Simulation summary

1. amorphous In-Ga oxide (In:Ga = 1:1), O atom (bonded to 2 In and 1 Ga; 3.92 Å from the defect) at interstitial H (charge -1; as H on metal; nearest metals Ga at 1.6 Å, In at 1.9 Å, Ga at 2.7 Å, In at 2.9 Å and Ga at 3.0 Å): r²SCAN (remark: not checked against measurements; a learned potential made the glass; usually not the lowest form at this charge; without the cell's charged background, about 0.2 eV higher per unit of positive charge; with the core hole its sign may differ) initial-state O 1s binding-energy shift (relative to its element's mean in the defect-free film) 0.15 eV, initial-state O 1s binding-energy shift (relative to the same atom without the defect) -0.04 eV
2. the gas-phase dissociative ionization e⁻ + ZrCp2Me2 → ZrCpMe2⁺ + Cp + 2 e⁻: r²SCAN-D4//ωB97X-D3(BJ) (remark: not checked against measurements) thermochemical threshold energy at 0 K 9.99 eV
3. amorphous HfO2 on amorphous SiO2, interstitial H (charge +1; 1.7 Å into the amorphous SiO2 from the interface; nearest its centre are H at 0.0 Å, O at 1.0 Å and Si at 2.3 Å) in a stack: PBEsol on HSE06 geometries (remark: atoms' shifts narrowly missed their lab check; one small model of the interface) initial-state O 1s binding-energy shift caused by the defect (one atom 2.8 Å from the defect's centre) 0.36 eV, initial-state Si 2p binding-energy shift caused by the defect (one atom 2.9 Å from the defect's centre) 0.47 eV, initial-state Si 2p binding-energy shift caused by the defect (one atom 3.0 Å from the defect's centre) 0.38 eV, initial-state O 1s binding-energy shift caused by the defect (one atom 3.1 Å from the defect's centre) 0.23 eV, initial-state O 1s binding-energy shift caused by the defect (one atom 3.2 Å from the defect's centre, the lower in value of 2 sorts there) 0.24 eV, initial-state O 1s binding-energy shift caused by the defect (one atom 3.2 Å from the defect's centre, the higher in value of 2 sorts there) 0.45 eV
4. standard-density a-SiO2 network prepared by the bond-switch technique, one CO molecule, at one supercell's bottleneck, ringed by 8 Si and 8 O atoms and centred 2.41 Å from the nearest atom of the empty host, with a closest C–O contact of 2.49 Å: r²SCAN+rVV10 (remark: not checked against measurements; the glass is a bond-switching model) barrier to permeation (highest point of the easiest path through the glass, relative to the free gas) 0.62 eV, barrier to diffusion (highest point of the easiest path through the glass, relative to the lowest site) 0.95 eV, zero-point correction to the barrier to permeation 0.06 eV